Within DFT-HSE06, MgGa2SeSTe2 [P1] is found to have an electron effective mass of 0.22 m_e.
Cd3Se2Te [C222] was studied in DFT-r2SCAN, where its formation energy equals -0.69 eV/atom.
Within WC, TiTaNbIr [F-43m] (-1.5% biaxial strain in the (001) plane) is found to have a density of states within about 0.2 eV of the Fermi level of 0.717 states/eV per atom, a mean Fermi velocity of 3.720 10⁵ m/s, an energy relative to the unstrained cell of 8.631 meV/atom and a mean in-plane stress, positive in tension of -5.998 GPa.
Within PBE0, lanthanum copper oxide (LaCuO2) [P6_3/mmc] is found to have a theoretical smallest direct gap of 4.739 eV.